Calculated properties

## short-circuited capacitor of tetragonal P4mm BaTiO3 (001) between a SrO-terminated SrRuO3(001) bottom electrode and an Ir(001) top electrode, 17 cation planes thick, ending in TiO2, cubic perovskite SrRuO3 and fcc Ir strained to fit the film, abrupt single-domain model, polarized away from the top interface, planes counted from the interface that the polarization points away from
r²SCAN+rVV10 results
remark: not checked against measurements
out-of-plane polar shift between the cation and anion sublattices at cation layer 7: 0.13 Å
out-of-plane polar shift between the cation and anion sublattices at cation layer 8: 0.11 Å
out-of-plane polar shift between the cation and anion sublattices at cation layer 9: 0.13 Å
out-of-plane polar shift between the cation and anion sublattices at cation layer 10: 0.11 Å
out-of-plane polar shift between the cation and anion sublattices at cation layer 11: 0.13 Å
out-of-plane polar shift between the cation and anion sublattices at cation layer 12: 0.11 Å

## cubic diamond (C), Mg_C center, net spin 1 μB at charge -1 and 0 μB at charge -2
HSE06 results
remark: such values missed their lab check
Franck–Condon shift dFC in charge state -1, from the geometry of charge state -2: 0.13 eV
Huang–Rhys factor in charge state -1, starting from the geometry of charge state -2: 1.3
1D effective phonon energy ħΩ, charge -1, -1/-2 CCD: 100 meV
Franck–Condon shift dFC in charge state -2, from the geometry of charge state -1: 0.14 eV
Huang–Rhys factor in charge state -2, starting from the geometry of charge state -1: 1.4
1D effective phonon energy ħΩ, charge -2, -1/-2 CCD: 106 meV

## amorphous 2:1:2 indium-gallium-zinc oxide, In atom (bonded to 5 O; 3.19 Å from the defect) at an O vacancy (charge +2; the missing O was bonded to 2 In, 1 Ga and 1 Zn; nearest metals Ga at 2.1 Å, Zn at 2.4 Å, In at 2.4 Å, In at 2.7 Å and Ga at 3.0 Å)
r²SCAN results
remark: not checked against measurements; a learned potential made the glass; includes a lasting rearrangement of the glass; without the cell's charged background, about 0.2 eV higher per unit of positive charge; with the core hole its sign may differ
initial-state In 1s core-level binding energy shift relative to the In average in the defect-free film: 0.28 eV
initial-state In 1s core-level binding energy shift relative to the same atom in the defect-free structure: -0.21 eV

## Ge–H bond of Ge(SiH3)3–H, a SiGe cluster model, cleaved by HF with H3O⁺ in water, 3 further explicit waters, etchant at 1 mol/L, its parts already together, direct path with no adduct
B3LYP-D4/C-PCM results
remark: this method missed its lab check; ωB97M-V's barriers for Ge and SiGe are far above those from measured etch rates
ΔG at 25 °C from the lower to the upper of the two points defining the ωB97M-V barrier: 139.9 kJ mol⁻¹

## Hacac adsorbed on Ni/Si-terminated NiSi(010) (axes b < a < c), Hacac: acetylacetone (enol)
r²SCAN+rVV10//rev-vdW-DF2 results
remark: the same calculation in rev-vdW-DF2 missed its lab check on binding energies
harmonic ΔG_ads at 200 °C, 10 Pa: -1.25 eV
harmonic ΔG_ads at 300 °C, 10 Pa: -0.92 eV
harmonic ΔG_ads at 400 °C, 10 Pa: -0.61 eV

## amorphous In-Ga oxide (In:Ga = 1:5), O atom (of those within 4 Å) whose 1s level changes most at an O vacancy (charge +2)
LAK with a full core hole on r²SCAN geometries results
remark: such values missed their lab check; a learned potential made the glass; some sites aren't minima in HSE06; most sites include a lasting rearrangement of the glass
mean O K-edge absorption threshold energy over the 4 sites coordinated to 2 In and 2 Ga (defined at 0.25 Mb, 1 eV broadening, energy axis calibrated on the measured ZnO peak): 532.47 eV
mean O K-edge absorption threshold energy over the 6 sites coordinated to 1 In and 2 Ga (defined at 0.25 Mb, 1 eV broadening, energy axis calibrated on the measured ZnO peak): 532.16 eV
O K-edge XAS centroid (528–548 eV, 1 eV broadening, calibrated to the measured ZnO peak, averaged over 38 sites): 538.56 eV
min E_centroid across 38 sites for O K-edge XAS (528–548 eV, 1 eV broadening, calibrated on the measured ZnO peak): 537.95 eV
O K-edge absorption centroid (528–548 eV, 1 eV broadening, calibrated to the measured ZnO peak, maximum over 38 sites): 539.16 eV
1σ spread of the O K-edge absorption centroid over 38 sites: 0.25 eV

## Si-Ce co-doped m-Hf0.5Zr0.5O2 (P21/c), 3.12 cat% Si and 3.12 cat% Ce, stress-free, one quasi-random Hf15Zr15SiCeO64 cell
r²SCAN+rVV10 results
Ce effective coordination number: 6.5
average first-shell bond length of Ce: 2.241 Å
O effective coordination number: 3.2
average first-shell bond length of O: 2.107 Å

## amorphous Ga-Zn mixed oxide with a molar Ga-to-Zn ratio of 5:1, O atom (neighbours Ga at 1.83 Å (which has 4 O), Ga at 1.94 Å (5 O), Ga at 1.96 Å (4 O); 2.61 Å from the defect) at an O vacancy holding two H (charge 0; as two H on metals; the missing O was bonded to 3 Ga; nearest metals Ga at 1.8 Å, Ga at 2.1 Å, Ga at 2.2 Å, Ga at 3.1 Å and Zn at 3.4 Å)
HSE06 ΔSCF on r²SCAN geometries results
remark: not checked against measurements; a learned potential made the glass
ΔEB(O 1s) with respect to the pristine-film O average: 0.47 eV